Relaxed structures from a DFT study of Ce on Ga's site in Ga3AlP4 (P-43m)

They can include metastable forms and reference structures, such as a clean host or a free molecule. Learned potentials proposed many of the starting structures, and made any amorphous part.

A periodic cell (Al12CeGa35P48, charge +1), relaxed in r2SCAN:
96
Lattice="5.4595 10.9189 5.4595 5.4595 5.4595 -10.9189 -5.4595 10.9189 -5.4595" pbc="T T T"
P 1.268 17.824 -14.917
Ga 2.688 16.41 -13.653
P 1.362 15.001 -12.284
Al 5.458 5.495 -10.871
Ga 2.72 13.646 -10.913
Al 0.018 16.261 -10.826
Ga 2.823 19.066 -10.846
P 3.899 9.728 -9.832
P 1.302 12.321 -9.555
P 1.37 17.724 -9.554
P 6.811 17.723 -9.55
P 6.812 23.201 -9.553
P -1.392 14.961 -9.49
P 4.091 14.995 -9.548
P 4.127 20.476 -9.514
Ga -2.739 10.92 -8.171
Ga 2.654 10.974 -8.234
Ga 5.466 13.635 -8.191
Ga 2.735 16.356 -8.177
Ga 0.01 19.082 -8.182
Ga 5.452 19.082 -8.182
Ga 2.735 21.826 -8.166
Ga 8.173 21.83 -8.194
Ga 5.449 24.554 -8.179
Ga -0.04 13.632 -8.123
Ce 5.047 8.528 -7.782
P 6.77 20.48 -6.852
P 1.386 9.52 -6.839
P 4.117 12.231 -6.84
P -1.39 12.264 -6.777
P 1.375 14.993 -6.813
P 6.821 14.998 -6.823
P 4.09 17.725 -6.812
P 9.542 17.724 -6.827
P 1.362 20.458 -6.822
P 4.087 23.2 -6.807
P 3.864 6.496 -6.598
P 7.094 9.738 -6.638
Ga 8.098 19.063 -5.552
Al 0.001 10.897 -5.456
Ga 2.734 13.611 -5.456
Ga 8.199 13.648 -5.461
Al 5.445 16.345 -5.458
Al 0.014 16.365 -5.451
Ga 2.725 19.092 -5.452
Ga 2.639 8.122 -5.372
Al 5.519 10.979 -5.381
Ga -2.771 13.627 -5.407
Al 5.433 21.823 -5.446
P 4.119 9.513 -4.134
P -1.395 9.576 -4.099
P 1.366 12.257 -4.099
P -1.352 14.996 -4.098
P 4.083 14.988 -4.089
P 9.549 15.006 -4.087
P 1.358 17.745 -4.082
P 6.804 17.723 -4.097
P 4.077 20.464 -4.079
P 1.288 6.802 -4.03
P 6.844 12.326 -4.037
Ga 8.079 16.255 -2.75
Ga -2.626 16.447 -2.757
Ga 2.718 5.444 -2.706
Ga -0.054 8.228 -2.721
Ga 2.727 10.886 -2.746
Ga 0.007 13.632 -2.725
Ga 5.412 13.621 -2.693
Ga 2.722 16.369 -2.729
Ga 0.029 19.145 -2.712
Ga 5.442 19.089 -2.732
P 1.359 4.071 -1.359
P 4.1 6.807 -1.361
P -1.393 6.853 -1.392
P 1.368 9.536 -1.37
P 4.068 12.239 -1.358
P -1.351 12.259 -1.363
P 1.365 14.998 -1.367
P 4.083 17.737 -1.359
P -1.313 17.781 -1.353
P 6.752 14.958 -1.327
P 1.362 20.505 -1.329
Al 0.019 5.521 -0.085
Ga 2.736 8.175 -0.001
Al 0.006 10.89 0.003
Al 5.452 10.895 0.004
Ga 2.713 13.622 0.004
Ga 8.171 13.625 0.024
Al 0.01 16.364 0.001
Al 5.421 16.365 0.017
Ga 2.719 19.106 0.006
P 1.367 6.812 1.363
P 4.09 9.54 1.367
P 6.804 12.264 1.374
P 4.07 14.992 1.373
Ga 2.725 10.899 2.725
Ga 5.445 13.637 2.733

A periodic cell (Al12CeGa35P48, charge -1, atomic moments summing to 1.3 μB), relaxed in r2SCAN:
96
Lattice="5.4595 10.9189 5.4595 5.4595 5.4595 -10.9189 -5.4595 10.9189 -5.4595" pbc="T T T"
Ga 2.794 21.89 -13.535
P 1.357 15.001 -12.29
P 4.091 17.715 -12.278
Al 5.361 10.957 -11.005
Al -0.029 16.442 -11.006
Ga 2.73 13.639 -10.942
Ga 2.79 19.057 -10.81
P 3.791 9.744 -9.772
P 1.332 12.312 -9.592
P 4.096 14.983 -9.558
P -1.366 15.052 -9.6
P 6.782 12.208 -9.541
P 1.36 17.697 -9.541
P 4.139 20.461 -9.516
Ce 6.123 8.815 -8.795
Ga 0.012 13.697 -8.27
Ga 2.826 5.534 -8.166
Ga 2.634 10.952 -8.191
Ga 5.455 13.615 -8.185
Ga 2.73 16.338 -8.183
Ga 0.002 19.078 -8.189
Ga 5.471 19.084 -8.196
Ga 2.728 21.828 -8.19
Ga 5.466 24.553 -8.204
P 4.277 6.973 -6.994
P -1.278 12.253 -6.932
P 6.803 20.461 -6.882
P 1.376 9.513 -6.827
P 4.089 12.247 -6.825
P 1.362 14.983 -6.822
P 6.826 14.989 -6.832
P 4.108 17.709 -6.837
P 1.365 20.451 -6.832
P 4.099 23.194 -6.83
P 7.029 9.753 -6.447
Ga -2.646 13.513 -5.565
Al 0.023 5.453 -5.46
Ga 2.832 8.125 -5.542
Al 0.026 10.889 -5.487
Ga 2.731 13.612 -5.458
Al -0.027 16.311 -5.458
Al 5.46 16.341 -5.46
Ga 2.734 19.068 -5.487
Ga 8.106 19.074 -5.52
Al 5.466 21.815 -5.483
Ga 2.734 24.567 -5.469
Ga 8.186 13.643 -5.441
Al 5.435 10.968 -5.347
P -3.884 11.933 -4.315
P 1.422 6.805 -4.133
P -1.302 9.505 -4.135
P 4.084 9.525 -4.08
P 1.365 12.25 -4.093
P -1.412 14.96 -4.078
P 4.089 14.99 -4.098
P 9.558 15.005 -4.1
P 1.367 17.683 -4.14
P 6.821 17.707 -4.107
P 4.106 20.437 -4.131
P 6.817 12.333 -4.037
Ga 0.069 8.174 -2.801
Ga 0.044 19.075 -2.792
Ga 2.751 21.811 -2.777
Ga 2.721 5.426 -2.73
Ga -2.653 10.798 -2.724
Ga 2.739 10.889 -2.713
Ga -0.001 13.612 -2.731
Ga 5.485 13.697 -2.687
Ga 2.729 16.352 -2.738
Ga 5.469 19.083 -2.746
P -1.364 6.879 -1.459
P 1.394 20.416 -1.451
P 4.094 6.78 -1.359
P 1.372 9.518 -1.357
P 4.111 12.285 -1.368
P 1.364 14.989 -1.372
P 6.874 15.062 -1.366
P 4.103 17.715 -1.381
P 1.342 4.053 -1.343
P -1.295 17.792 -1.347
Al 0 21.723 -0.09
Ga 2.718 8.122 0.01
Al 0.002 10.88 -0.004
Al 5.455 10.894 -0.012
Ga 2.732 13.625 0
Al 0.014 16.351 0.003
Ga 2.745 19.089 -0.025
P 4.09 9.517 1.346
P 6.824 12.267 1.344
P 4.105 14.998 1.348
P 1.371 17.738 1.341
P 1.364 12.254 1.353
Ga 2.735 10.889 2.718
Ga 5.457 13.62 2.719
Ga 2.732 16.365 2.7
P 4.093 12.257 4.087

A periodic cell (Al6CeGa17P24, charge +1), relaxed in r2SCAN with forces of up to 0.18 eV/Å left:
48
Lattice="-5.4595 -5.4595 5.4595 -5.4595 5.4595 5.4595 -5.4595 0 -10.9189" pbc="T T T"
P -9.542 -1.397 -6.821
P -6.89 1.215 -6.767
Ga -8.145 -2.763 -5.486
Al -5.419 -0.051 -5.453
Ga -8.208 2.695 -5.475
P -9.486 -4.193 -4.161
P -6.803 -1.392 -4.095
P -9.559 1.336 -4.095
Ga -2.715 -0.02 -2.755
Ga -8.076 0.065 -2.753
Ga -10.902 2.736 -2.755
Ga -5.434 -2.705 -2.707
Ce -10.976 -2.36 -2.718
P -4.075 -1.349 -1.367
P -12.246 1.336 -1.414
P -6.751 1.411 -1.384
P -9.527 4.072 -1.389
P -9.267 -1.144 -1.112
Al -5.438 0.002 -0.015
Ga -8.162 2.727 -0.026
Ga -8.074 -2.782 0.071
Al -10.891 0.079 0.067
P -9.529 -4.109 1.346
P -12.264 -1.39 1.304
P -4.077 1.36 1.343
P -6.81 4.115 1.313
P -6.774 -1.349 1.388
P -9.526 1.426 1.39
Ga -5.447 2.763 2.646
Ga -10.892 -2.717 2.665
Ga -5.456 -2.718 2.736
Ga -2.746 -0.061 2.687
Ga -13.605 -0.047 2.714
Ga -8.168 0.015 2.699
P -9.569 -1.348 4.011
P -6.811 1.432 4.004
P -6.808 -4.116 4.06
P -12.26 1.359 4.062
Ga -8.271 -2.786 5.321
Al -5.439 0.09 5.325
Al -10.904 0.001 5.418
Ga -8.174 2.73 5.427
Al -5.448 5.424 5.415
P -7.089 -1.116 6.478
P -9.593 1.418 6.783
P -6.809 4.073 6.792
Ga -8.267 0.08 8.151
P -9.532 -1.383 9.498

A periodic cell (Al12CeGa35P48, charge +1), relaxed in r2SCAN with forces of up to 0.12 eV/Å left:
96
Lattice="5.4595 10.9189 5.4595 5.4595 5.4595 -10.9189 -5.4595 10.9189 -5.4595" pbc="T T T"
P 4.07 12.305 -12.297
P 1.356 15.026 -12.291
Ga 2.728 13.658 -10.917
Ga 2.788 19.112 -10.87
Al -0.008 16.302 -10.843
P 3.97 9.692 -9.682
P 1.339 12.31 -9.576
P 4.095 15.021 -9.561
P 1.356 17.753 -9.568
P -1.388 14.973 -9.51
P 4.123 20.49 -9.534
Ga -2.727 10.927 -8.2
Ga 2.683 10.982 -8.185
Ga 0.007 13.643 -8.185
Ga 5.457 13.65 -8.196
Ga 2.734 16.381 -8.196
Ga 5.461 19.104 -8.19
Ga 2.727 21.841 -8.187
Ga 8.182 21.837 -8.194
Ga 5.454 24.568 -8.191
Ce 5.433 8.083 -8.088
P 1.363 9.558 -6.833
P -1.335 12.275 -6.848
P 4.092 12.296 -6.822
P 1.367 15.017 -6.841
P 6.819 15.016 -6.833
P 4.092 17.749 -6.833
P 1.362 20.479 -6.83
P 6.798 20.483 -6.843
P 4.092 23.208 -6.827
P 6.996 9.747 -6.681
P 3.837 6.581 -6.591
Al 0.005 10.923 -5.46
Ga -2.67 13.672 -5.526
Ga 2.723 13.663 -5.457
Ga 8.184 13.652 -5.47
Al 0.012 16.383 -5.479
Al 5.444 16.37 -5.472
Ga 2.729 19.109 -5.468
Ga 8.143 19.104 -5.51
Al 5.447 21.837 -5.463
Ga 2.642 8.207 -5.377
Al 5.464 10.984 -5.412
P -3.93 12.132 -4.277
P 1.313 6.818 -4.051
P -1.338 9.533 -4.111
P 4.093 9.565 -4.102
P 1.359 12.294 -4.102
P 6.827 12.323 -4.061
P -1.357 15.027 -4.11
P 4.09 15.016 -4.092
P 9.552 15.02 -4.099
P 1.369 17.741 -4.114
P 6.807 17.744 -4.109
P 4.09 20.475 -4.1
Ga 8.087 16.293 -2.755
Ga -2.664 16.457 -2.762
Ga 0.024 19.113 -2.759
Ga 2.728 5.469 -2.727
Ga -0.019 8.194 -2.711
Ga 5.458 8.197 -2.733
Ga -2.671 10.872 -2.728
Ga 2.716 10.928 -2.73
Ga 5.422 13.64 -2.711
Ga 0.002 13.659 -2.734
Ga 2.728 16.385 -2.736
Ga 5.452 19.11 -2.735
P 1.359 4.104 -1.371
P 4.096 6.831 -1.372
P 1.357 9.558 -1.375
P -1.358 12.29 -1.367
P 4.078 12.272 -1.36
P 1.368 15.019 -1.372
P 4.095 17.748 -1.37
P -1.323 17.782 -1.365
P 1.383 20.454 -1.402
P 6.769 14.978 -1.345
Al -0.002 21.786 -0.064
Al 0.001 5.507 -0.041
Ga 2.738 8.206 -0.014
Al 0.008 10.92 0.001
Al 5.455 10.916 -0.002
Ga 2.724 13.648 -0.001
Ga 8.181 13.638 0.001
Al 0.012 16.383 -0.007
Al 5.438 16.381 0.006
Ga 2.729 19.104 -0.005
P 1.367 6.842 1.345
P 4.095 9.558 1.362
P 1.361 12.29 1.362
P 6.815 12.285 1.362
P 4.085 15.013 1.366
P 1.362 17.752 1.363
Ga 2.725 10.917 2.722
Ga 5.456 13.65 2.727
P 4.092 12.285 4.09

A periodic cell (Al6CeGa17P24, charge +1), relaxed in r2SCAN with forces of up to 0.27 eV/Å left:
48
Lattice="-5.4595 -5.4595 5.4595 -5.4595 5.4595 5.4595 -5.4595 0 -10.9189" pbc="T T T"
P -6.946 1.184 -6.622
Ga -8.079 -2.725 -5.519
Al -5.411 -0.08 -5.382
Ga -8.218 2.73 -5.404
P -9.254 -4.387 -4.332
P -9.553 1.346 -4.078
P -4.05 1.327 -4.073
P -12.262 4.085 -4.092
P -6.807 -1.411 -4.047
Ce -11.063 -2.934 -3.069
Ga -8.163 -0.005 -2.715
Ga -2.704 -0.031 -2.705
Ga -10.887 2.726 -2.746
Ga -5.434 2.667 -2.74
P -4.088 -1.376 -1.359
P -12.23 1.353 -1.405
P -9.535 4.065 -1.358
P -9.516 -1.369 -1.337
P -6.803 1.352 -1.349
Ga -8.168 -2.757 0.018
Al -10.894 -0.011 0.001
Al -5.451 -0.026 0.003
Ga -8.174 2.707 0.012
P -12.215 -1.429 1.358
P -6.833 -1.36 1.374
P -4.069 1.335 1.361
P -9.548 1.355 1.368
P -6.811 4.093 1.355
Ga -5.495 -2.723 2.729
Ga -8.196 -0.006 2.726
Ga -10.893 2.695 2.75
Ga -5.464 2.701 2.664
Ga -13.53 -0.118 2.778
Ga -2.762 -0.071 2.751
P -6.834 1.402 4.047
P -4.075 4.016 4.028
P -6.797 -4.103 4.121
P -9.586 -1.368 4.061
P -4.123 -1.412 4.123
P -12.266 1.349 4.099
Ga -8.248 -2.731 5.397
Al -5.446 0.087 5.384
Al -5.433 5.348 5.375
Al -10.916 -0.005 5.463
Ga -8.191 2.727 5.458
P -7.044 -1.097 6.613
P -9.597 1.406 6.824
Ga -8.273 0.089 8.219

A periodic cell (Al6CeGa17P24, charge -1, atomic moments summing to 1.3 μB), relaxed in r2SCAN:
48
Lattice="-5.4595 -5.4595 5.4595 -5.4595 5.4595 5.4595 -5.4595 0 -10.9189" pbc="T T T"
P -9.577 -1.416 -6.798
P -7.013 1.111 -6.625
Ga -8.148 -2.766 -5.474
Al -5.45 -0.078 -5.402
Ga -8.244 2.694 -5.44
P -9.444 -4.258 -4.234
P -4.085 1.348 -4.102
P -9.58 1.352 -4.066
P -12.273 4.075 -4.1
P -6.804 -1.428 -4.042
Ga -5.449 -2.733 -2.655
Ga -2.733 -0.024 -2.736
Ga -8.102 0.055 -2.734
Ga -10.92 2.713 -2.726
Ce -10.968 -2.613 -2.636
P -12.259 1.346 -1.384
P -6.762 1.416 -1.373
P -9.552 4.079 -1.37
P -4.091 -1.347 -1.336
P -9.291 -1.117 -1.105
Al -5.457 0.006 0.006
Ga -8.187 2.728 -0.011
Ga -8.116 -2.737 0.068
Al -10.893 0.071 0.071
P -12.26 -1.403 1.323
P -6.827 4.113 1.335
P -6.782 -1.347 1.418
P -9.546 1.424 1.42
P -4.079 1.354 1.352
Ga -10.891 -2.712 2.686
Ga -13.615 -0.051 2.711
Ga -2.783 -0.079 2.719
Ga -8.178 0.014 2.728
Ga -5.458 2.743 2.658
Ga -5.479 -2.731 2.767
P -9.581 -1.341 4.042
P -6.813 1.426 4.038
P -4.095 4.054 4.042
P -6.835 -4.123 4.088
P -12.294 1.341 4.102
Ga -8.242 -2.738 5.379
Al -10.917 0 5.449
Al -5.464 0.065 5.382
Al -5.46 5.404 5.408
Ga -8.181 2.729 5.457
P -7.033 -1.153 6.563
P -9.6 1.409 6.82
Ga -8.246 0.05 8.164

A periodic cell (Al12CeGa35P48, charge -1, atomic moments summing to 1.2 μB), relaxed in r2SCAN:
96
Lattice="5.4595 10.9189 5.4595 5.4595 5.4595 -10.9189 -5.4595 10.9189 -5.4595" pbc="T T T"
Ga 0 13.642 -13.641
P 1.365 15.013 -12.281
Ga 2.727 13.64 -10.916
Al -0.008 16.315 -10.869
Al 5.462 16.361 -10.914
Ga 2.793 19.103 -10.863
P 3.886 9.761 -9.771
P 1.329 12.315 -9.559
P 4.092 15.009 -9.553
P 1.361 17.743 -9.56
P -1.376 14.983 -9.514
P 6.817 17.733 -9.55
P 4.132 20.476 -9.518
Ga -2.715 10.916 -8.191
Ga 2.674 10.963 -8.189
Ga -0.003 13.648 -8.181
Ga 5.46 13.638 -8.188
Ga 2.727 16.37 -8.188
Ga -0.006 19.095 -8.186
Ga 5.462 19.096 -8.181
Ga 2.728 21.836 -8.183
Ga 8.186 21.835 -8.185
Ce 5.468 8.267 -8.137
P 1.37 9.538 -6.824
P -1.322 12.267 -6.843
P 4.099 12.278 -6.821
P 1.369 15.007 -6.824
P 6.826 15.004 -6.822
P 4.1 17.73 -6.824
P 9.554 17.731 -6.819
P 1.362 20.465 -6.828
P 6.793 20.473 -6.848
P 4.094 23.202 -6.816
P 3.909 6.611 -6.642
P 7.066 9.806 -6.583
Al 0.014 10.901 -5.461
Ga -2.681 13.621 -5.495
Ga 2.732 13.637 -5.455
Ga 8.195 13.638 -5.452
Al 0.006 16.356 -5.461
Al 5.454 16.356 -5.455
Ga 2.735 19.095 -5.468
Ga 8.134 19.093 -5.507
Al 5.455 21.829 -5.456
Ga 2.686 8.158 -5.408
Al 5.466 10.968 -5.391
Ga 2.725 24.554 -5.447
P -3.934 12.098 -4.253
P 1.33 6.81 -4.052
P -1.326 9.526 -4.109
P 4.095 9.544 -4.1
P 1.37 12.27 -4.095
P -1.355 15.001 -4.093
P 4.091 15.003 -4.087
P 9.556 15.01 -4.09
P 1.373 17.726 -4.114
P 6.814 17.726 -4.094
P 4.096 20.462 -4.099
P 6.814 12.329 -4.041
Ga 0.038 19.108 -2.757
Ga 2.726 5.445 -2.715
Ga -0.003 8.188 -2.726
Ga -2.677 10.86 -2.728
Ga 2.728 10.894 -2.72
Ga 0.011 13.632 -2.728
Ga 5.425 13.639 -2.684
Ga 8.126 16.3 -2.718
Ga -2.649 16.435 -2.73
Ga 2.727 16.365 -2.728
Ga 5.458 19.095 -2.728
P 4.099 6.814 -1.356
P -1.372 6.859 -1.391
P 1.359 9.545 -1.357
P -1.353 12.277 -1.359
P 1.363 15.006 -1.359
P 4.096 17.731 -1.366
P -1.305 17.789 -1.366
P 1.386 20.449 -1.401
P 1.363 4.081 -1.35
P 4.076 12.261 -1.348
P 6.771 14.98 -1.33
Al -0.007 5.503 -0.051
Ga 2.731 8.178 0.002
Al 5.459 10.903 0.002
Ga 2.723 13.635 0.01
Al 0.008 16.374 0.002
Al 5.442 16.371 0.022
Ga 2.738 19.098 -0.003
Al 0.01 21.779 -0.041
P 1.365 6.818 1.366
P 4.098 9.546 1.361
P 6.817 12.272 1.369
P 4.085 15.001 1.377
P 1.363 17.748 1.364
Ga 2.733 10.905 2.73
Ga 5.458 13.636 2.739

A periodic cell (Al12CeGa35P48, atomic moments summing to 0.9 μB), relaxed in r2SCAN:
96
Lattice="5.4595 10.9189 5.4595 5.4595 5.4595 -10.9189 -5.4595 10.9189 -5.4595" pbc="T T T"
Ga -0.005 13.648 -13.643
P 4.074 12.314 -12.299
P 1.356 15.024 -12.282
P 4.095 17.742 -12.28
Ga 2.722 13.652 -10.915
Al 5.457 16.371 -10.915
Ga 2.781 19.113 -10.865
Al -0.018 16.313 -10.85
P 3.914 9.731 -9.727
P 1.333 12.313 -9.567
P 6.821 12.288 -9.556
P 4.088 15.015 -9.553
P 1.359 17.743 -9.557
P 6.815 17.735 -9.551
P 6.82 23.208 -9.551
P -1.383 14.974 -9.502
P 4.123 20.479 -9.52
Ga -2.723 10.919 -8.193
Ga 2.676 10.972 -8.189
Ga 0.002 13.641 -8.183
Ga 5.456 13.649 -8.188
Ga 2.727 16.377 -8.186
Ga 8.187 16.371 -8.189
Ga 5.458 19.097 -8.183
Ga 2.726 21.841 -8.182
Ga 8.18 21.838 -8.185
Ce 5.453 8.144 -8.135
P 1.361 9.55 -6.827
P -1.325 12.267 -6.847
P 4.091 12.287 -6.821
P 1.365 15.01 -6.828
P 6.82 15.012 -6.822
P 4.095 17.734 -6.822
P 9.549 17.735 -6.82
P 1.362 20.47 -6.825
P 6.792 20.474 -6.847
P 4.09 23.206 -6.817
P 3.859 6.596 -6.592
P 7.022 9.775 -6.625
Al 0.006 10.909 -5.456
Ga -2.672 13.642 -5.513
Ga 2.727 13.649 -5.455
Ga 8.189 13.65 -5.455
Al 0 16.365 -5.467
Al 5.45 16.364 -5.453
Ga 2.73 19.1 -5.464
Ga 8.136 19.103 -5.504
Al 5.451 21.833 -5.459
Al -0.02 5.457 -5.439
Ga 2.656 8.184 -5.389
Al 5.464 10.979 -5.399
P -3.904 12.084 -4.3
P -1.332 9.522 -4.105
P 4.088 9.555 -4.096
P 1.36 12.284 -4.094
P -1.366 15.014 -4.092
P 4.088 15.006 -4.083
P 9.55 15.018 -4.088
P 1.369 17.724 -4.116
P 6.812 17.735 -4.094
P 4.092 20.467 -4.099
P 1.318 6.814 -4.044
P 6.818 12.329 -4.046
Ga 0.029 19.102 -2.758
Ga 2.72 5.455 -2.718
Ga -0.014 8.187 -2.715
Ga 5.454 8.186 -2.728
Ga -2.674 10.863 -2.732
Ga 2.717 10.912 -2.725
Ga 0 13.647 -2.726
Ga 5.422 13.636 -2.689
Ga 8.111 16.307 -2.72
Ga -2.668 16.445 -2.73
Ga 2.727 16.374 -2.728
Ga 5.453 19.102 -2.728
P 1.357 4.09 -1.355
P 4.092 6.822 -1.362
P 1.356 9.552 -1.363
P 1.362 15.012 -1.361
P 4.093 17.737 -1.362
P -1.318 17.785 -1.361
P 1.382 20.44 -1.409
P 4.07 12.261 -1.347
P 6.768 14.977 -1.335
Al 0.005 21.773 -0.058
Al -0.013 5.504 -0.039
Ga 2.727 8.19 0
Al 5.454 10.906 0.005
Ga 2.719 13.64 0.01
Ga 8.18 13.638 0.013
Al 0.005 16.378 0.004
Ga 2.73 19.101 -0.001
P 4.093 9.547 1.366
P 6.813 12.275 1.369
P 4.08 15.006 1.377
Ga 5.454 13.643 2.736

A periodic cell (Al12CeGa35P48, atomic moments summing to 0.9 μB), relaxed in r2SCAN:
96
Lattice="5.4595 10.9189 5.4595 5.4595 5.4595 -10.9189 -5.4595 10.9189 -5.4595" pbc="T T T"
P 4.063 12.3 -12.275
P 1.344 15.028 -12.276
P 4.08 17.743 -12.277
Al 5.436 10.946 -10.933
Ga 2.71 13.65 -10.907
Al 5.442 16.372 -10.911
Ga 2.766 19.12 -10.862
Al 5.455 21.834 -10.908
Al -0.039 16.305 -10.834
P 3.943 9.693 -9.67
P 1.329 12.302 -9.561
P 6.812 12.283 -9.551
P 1.344 17.743 -9.555
P -1.393 14.962 -9.486
P 4.077 15.014 -9.546
P 6.803 17.734 -9.547
P 4.114 20.478 -9.513
P 6.812 23.202 -9.542
Ga -2.731 10.916 -8.185
Ga 2.675 10.959 -8.179
Ga 0.003 13.631 -8.174
Ga 5.447 13.646 -8.184
Ga 2.716 16.378 -8.182
Ga 8.177 16.373 -8.184
Ga 5.451 19.093 -8.173
Ga 2.716 21.84 -8.176
Ga 8.172 21.833 -8.172
Ga 5.446 24.565 -8.177
Ce 5.481 8.046 -8.118
P 1.348 9.547 -6.816
P -1.327 12.261 -6.842
P 4.08 12.285 -6.814
P 1.358 15.008 -6.822
P 6.81 15.011 -6.819
P 4.085 17.732 -6.816
P 9.542 17.732 -6.813
P 1.351 20.471 -6.818
P 6.79 20.466 -6.833
P 4.084 23.202 -6.81
P 3.824 6.584 -6.568
P 6.989 9.767 -6.638
Ga -2.675 13.642 -5.516
Ga 8.177 13.647 -5.45
Al -0.011 16.362 -5.464
Ga 2.721 19.1 -5.46
Ga 8.141 19.102 -5.483
Al 5.443 21.827 -5.453
Ga 2.636 8.185 -5.372
Al -0.006 10.903 -5.443
Al 5.445 10.971 -5.397
Ga 2.717 13.647 -5.45
Al 5.44 16.362 -5.447
P -3.89 12.058 -4.33
P -1.335 9.504 -4.089
P 4.074 9.552 -4.085
P 1.349 12.281 -4.087
P -1.378 15.013 -4.09
P 4.078 15.004 -4.079
P 9.541 15.016 -4.083
P 1.359 17.72 -4.115
P 6.803 17.731 -4.089
P 4.082 20.464 -4.091
P 1.303 6.807 -4.028
P 6.806 12.32 -4.046
Ga 0.019 19.094 -2.758
Ga 2.711 5.451 -2.706
Ga -0.022 8.172 -2.688
Ga 5.444 8.184 -2.72
Ga -2.679 10.858 -2.734
Ga 2.705 10.91 -2.715
Ga -0.012 13.647 -2.724
Ga 5.411 13.628 -2.688
Ga 8.092 16.297 -2.715
Ga -2.681 16.442 -2.723
Ga 2.718 16.373 -2.724
Ga 5.443 19.097 -2.722
P 4.083 6.82 -1.354
P 1.347 9.549 -1.351
P 1.352 15.01 -1.358
P 4.085 17.732 -1.355
P -1.327 17.781 -1.353
P 1.372 20.428 -1.409
P 1.347 4.087 -1.348
P 4.058 12.26 -1.339
P 6.754 14.965 -1.328
Al -0.005 21.761 -0.063
Ga 2.717 8.187 0.008
Al 5.442 10.905 0.012
Ga 2.708 13.642 0.017
Ga 8.172 13.634 0.023
Al 5.431 16.37 0.028
Ga 2.721 19.096 0.006
P 4.081 9.546 1.372
P 6.804 12.271 1.377
P 4.071 15.004 1.385
Ga 5.447 13.639 2.744

A periodic cell (Al6CeGa17P24, charge +1), relaxed in HSE06:
48
Lattice="-5.4595 -5.4595 5.4595 -5.4595 5.4595 5.4595 -5.4595 0 -10.9189" pbc="T T T"
P -6.986 1.062 -6.658
Al -10.879 -5.437 -5.427
Ga -8.226 -2.783 -5.404
Al -5.404 -0.115 -5.397
Ga -8.259 2.666 -5.406
P -6.802 -1.44 -4.065
P -4.084 1.352 -4.108
P -12.249 4.064 -4.118
P -9.672 -4.012 -3.983
P -9.591 1.322 -4.048
Ga -2.718 -0.028 -2.752
Ga -8.065 0.05 -2.761
Ga -10.939 2.716 -2.698
Ce -11.332 -2.329 -2.331
P -14.97 -1.37 -1.38
P -4.068 -1.364 -1.359
P -12.286 1.317 -1.356
P -6.747 1.398 -1.381
P -9.525 4.064 -1.383
P -9.286 -1.195 -1.187
Al -5.427 -0.002 -0.009
Ga -8.148 2.722 -0.025
Ga -8.083 -2.787 0.06
Al -10.857 0.074 0.07
P -12.285 -1.369 1.296
P -6.804 4.103 1.328
P -6.767 -1.366 1.378
P -9.506 1.412 1.4
P -4.076 1.362 1.361
Ga -5.467 -2.758 2.736
Ga -10.907 -2.705 2.673
Ga -2.786 -0.121 2.671
Ga -13.69 0.022 2.691
Ga -8.148 -0.003 2.709
Ga -5.439 2.765 2.686
Ga -10.894 2.717 2.782
P -9.559 -1.355 4.023
P -6.792 1.407 4.027
P -6.806 -4.146 4.074
P -4.101 -1.438 4.097
P -12.271 1.325 4.074
Ga -8.255 -2.794 5.332
Al -5.417 0.058 5.344
Al -10.904 -0.02 5.424
Ga -8.155 2.722 5.43
P -6.987 -1.209 6.518
P -9.577 1.393 6.775
Ga -8.242 0.057 8.126

A periodic cell (Al6CeGa17P24, net moment 1 μB), relaxed in HSE06:
48
Lattice="-5.4595 -5.4595 5.4595 -5.4595 5.4595 5.4595 -5.4595 0 -10.9189" pbc="T T T"
P -7.022 1.095 -6.635
Ga -8.162 -2.775 -5.476
Al -5.465 -0.099 -5.402
Ga -8.262 2.678 -5.43
P -9.441 -4.289 -4.228
P -9.601 1.329 -4.065
P -4.094 1.326 -4.108
P -6.831 -1.433 -4.043
Ga -5.467 -2.744 -2.666
Ce -10.996 -2.623 -2.676
Ga -8.12 0.044 -2.731
Ga -2.744 -0.039 -2.738
Ga -10.938 2.711 -2.725
P -12.275 1.327 -1.385
P -6.773 1.395 -1.372
P -9.561 4.062 -1.368
P -4.101 -1.372 -1.342
P -9.317 -1.15 -1.123
Al -5.466 -0.013 0.001
Ga -8.193 2.706 -0.012
Ga -8.125 -2.76 0.066
Al -10.905 0.054 0.067
P -12.27 -1.422 1.316
P -6.837 4.092 1.33
P -6.801 -1.363 1.407
P -4.094 1.335 1.352
P -9.561 1.408 1.414
Ga -10.905 -2.74 2.682
Ga -13.613 -0.084 2.718
Ga -2.803 -0.105 2.722
Ga -8.193 0.003 2.723
Ga -5.47 2.729 2.66
Ga -5.503 -2.749 2.761
P -9.596 -1.362 4.032
P -6.825 1.411 4.031
P -4.099 4.04 4.042
P -6.85 -4.141 4.091
P -4.14 -1.434 4.124
P -12.3 1.326 4.099
Ga -8.273 -2.76 5.37
Al -10.928 -0.018 5.445
Al -5.48 0.052 5.378
Al -5.467 5.383 5.409
Ga -8.196 2.706 5.455
P -7.075 -1.147 6.549
P -9.624 1.396 6.814
P -6.835 4.064 6.816
Ga -8.273 0.049 8.166
